| Compound | Theory | Remark | Electronic reaction energy [eV] | Reaction free energy with each gas at 1 bar (200 °C) [eV] | Reaction free energy with each gas at 1 bar (300 °C) [eV] | Reaction free energy with each gas at 1 bar (400 °C) [eV] |
|---|---|---|---|---|---|---|
| deposition reaction ZrF4 + 2 Si2Cl6 + 6 H2 → ZrSi2 + 2 SiF2 + 12 HCl (solid ZrSi2, all other species gaseous) | r2SCAN+rVV10//rev-vdW-DF2 | this method missed its lab check, putting depositions too far uphill | 12.31 | 8.49 | 7.72 | 6.96 |
| reaction 2 Ni(CH2CHCH2)Cp(g) + 17/2 [AlH(CH3)2]2(g) → Ni2Al3(s) + 2 Al(CH2CHCH2)(CH3)2(g) + 2 AlCp(g) + 10 Al(CH3)3(g) + 17/2 H2(g) | optB88-vdW//rev-vdW-DF2 | this method missed its lab check, putting depositions too far uphill | 3.32 | -5.41 | -7.08 | -8.75 |
| reaction W(CH3)6(g) + 3/4 (CH3)3CNH2(g) → W(cr) + 3 CH3CH2CH3(g) + 3/4 NH3(g) | r2SCAN+rVV10//rev-vdW-DF2 | this method missed its lab check, putting depositions too far uphill | -5.17 | -6.28 | -6.54 | -6.79 |
| reaction HfI4(g) + 4 SiH3Cl(g) → HfSi2(s) + 2 SiCl2(g) + 6 H2(g) + 4 I(g) | r2SCAN+rVV10//rev-vdW-DF2 | this method missed its lab check, putting depositions too far uphill | 10.88 | 7.04 | 6.30 | 5.55 |